{"formula": "Ga on Hf's site near the interface of amorphous HfO2 on amorphous In3GaZn2O8", "case": "0.1 Å into the amorphous In3GaZn2O8 from interface 1, at a site bonded to 6 O", "xc": "r2SCAN", "remark": "one site in one model; a metastable level in HSE06; the glass itself may hold the carrier; the same calculation in HSE06 missed its lab check", "(0/-1) charge transition level above the VBM of amorphous In₃GaZn₂O₈ [eV]": 0.19}